Simulation summary

Calculations on a substitutional Tc impurity at the Ti site in rutile TiO$_2$ [P4$_2$/mnm] (charge 0, spin 3/2, about D2h symmetry, nucleus: Ti with 6 O at 1.93 to 2.00 Å, 2.98 Å from the atom with the most spin, mean of 2 alike) with PBEsol on HSE06 geometries (remark: hardly checked against measurements for such a metal) yield an A$_{iso}$(⁴⁷Ti) of -2.84 MHz and a dipolar hyperfine constant T for ⁴⁷Ti (A∥ = a$_{iso}$ + 2T) of -0.15 MHz.